Calculated properties

Sr2Cd17 (space group R-3m)
functional: r2SCAN, for the best-conducting or the mean polarisation
energy of the first plasmon for the polarisation of highest conductivity or averaged over polarisations: 8.46 eV

Ba$_{2}$V$_{2}$O$_{5}$ (space group P4/mmm, tetragonal)
functional: r2SCAN, for the best-conducting or the mean polarisation
remark: above a zero of ε1 at 0.75 eV that is too damped to count
energy of the first plasmon for the polarisation of highest conductivity or averaged over polarisations: 1.95 eV

Mo6O3Br8 (space group Pm-3m)
functional: r2SCAN, for the best-conducting or the mean polarisation
remark: above a zero of ε1 at 0.62 eV that is too damped to count
energy of the first plasmon for the polarisation of highest conductivity or averaged over polarisations: 9.11 eV

ordered W$_{0.5}$Mo$_{0.5}$ (space group Fd-3m, cubic)
functional: r2SCAN, for the best-conducting or the mean polarisation
remark: above a zero of ε1 at 1.48 eV that is too damped to count
energy of the first plasmon for the polarisation of highest conductivity or averaged over polarisations: 10.90 eV

LiMgSn (space group F-43m, cubic)
functional: r2SCAN, for the best-conducting or the mean polarisation
energy of the first plasmon for the polarisation of highest conductivity or averaged over polarisations: 1.99 eV

NaHg$_{6}$Zn (space group I-42m, tetragonal)
functional: r2SCAN+rVV10, for the best-conducting or the mean polarisation
energy of the first plasmon for the polarisation of highest conductivity or averaged over polarisations: 6.88 eV

La3AlO5 (space group P4/mmm)
functional: r2SCAN, for the best-conducting or the mean polarisation
energy of the first plasmon for the polarisation of highest conductivity or averaged over polarisations: 2.22 eV

La4MgRu (space group F-43m)
functional: r2SCAN, for the best-conducting or the mean polarisation
energy of the first plasmon for the polarisation of highest conductivity or averaged over polarisations: 10.19 eV